Task: estimate the DFT-PBEsol result for Mg3 S4 Se2 Zn3 (#156).
Answer: bulk modulus B 62 GPa

Q: What does PET-MAD-S 1.6 (machine-learned potential) give for Nb1 Si6 Ta1 W1 (#3)?
A: The bulk modulus B is 179 GPa.

Q: What does DFT-PBEsol give for MgGe3S2Se2 (R-3m)?
A: The bulk modulus B is 70 GPa.

Task: estimate the PET-MAD-S 1.6 (machine-learned potential) result for As1 Ga1 In1 S3 Sc1 (#8).
Answer: bulk modulus B 30 GPa

Task: estimate the DFT-HSE06 result for V2Pd (P4/nmm).
Answer: bulk modulus B 196 GPa

Q: What does DFT-PBEsol give for Ir2 Mg1 Ta1 (#123)?
A: The bulk modulus B is 174 GPa.

Task: estimate the DFT-PBEsol result for Ag4 Sr1 (#139).
Answer: bulk modulus B 66 GPa

Q: What does DFT-PBEsol give for MnZnSn (P4/nmm) (remark: not the ground state)?
A: The bulk modulus B is 97 GPa.